At the LDA level, InAlGaP₃ (space group Cc, monoclinic) (remark: doubtful: it includes the strain energy of another functional's geometry) shows an E_mix (ref. InAl₂P₃ and InGa₂P₃, both Cc) of 2.250 meV atom⁻¹. At the LDA level, In2Al3GaP6 (space group P1) (remark: doubtful: it includes the strain energy of another functional's geometry) shows an E_mix (ref. InAl₂P₃ and InGa₂P₃, both Cc) of 0.928 meV atom⁻¹.